First-principles data

r2SCAN+D3(BJ) gives WMo2VS8 (Imm2) (-3.6% biaxial strain in the (010) plane, other dimensions held) an average nearest-neighbor distance of 2.352 Å, a minimum first-shell coordination distance d_min of S of 2.313 Å and a maximum distance from S to its first-shell neighbors of 2.376 Å. PBE+D3(BJ) gives ordered SnS1.5Se0.5 (Cm) (+2.4% biaxial strain in the (100) plane, other dimensions held) an average nearest-neighbor distance of 2.632 Å, a minimum first-shell coordination distance d_min of Sn of 2.599 Å and a maximum distance from Sn to its first-shell neighbors of 2.732 Å.